Formula & Space group & System & Theory & Result \\
\hline
tetragonal Cu2GaBS4 & I-4, no. 82 & - & r²SCAN & volumetric mass density 4.29 g/cm^3; E_hull (compound itself excluded from the hull) 9 meV per atom; energy of cohesion 4.15 eV/atom \\
stannite-type Cu2HgSnTe4 & - & - & r²SCAN & atomic volume 30.5 Å³ per atom \\
B2 ScAl & Pm-3m & - & r²SCAN & bulk modulus 82 GPa \\
monoclinic Co8Ni3 & C2/m, no. 12 & point defect O_i & r²SCAN & binding energy for single-O insertion 0.26 eV; lattice volume expansion due to a single oxygen interstitial 9.9 Å3; change in total magnetic moment of the cell on adding one O atom 1.02 μ_B \\
tetragonal In2MoO6 & P42/mnm, no. 136 & - & r²SCAN & atomic volume 12.3 Å³ per atom \\
sulvanite-type Cu3VSe4 & - & point defect Ni_Cu & r2SCAN, against HSE06's band edges & distance of the deepest charge transition level from the closer band edge 0.72 eV; EA − EV 1.01 eV; classical carrier capture barrier ΔEb 3.34 eV; photon energy at the acceptor emission maximum 0.94 eV \\
TiV3C2As2 & P3m1 & - & r²SCAN & bulk modulus 207 GPa \\
Ba3SrNb2O9 & P63/mmc & - & r²SCAN & ΔEf -3.17 eV/atom \\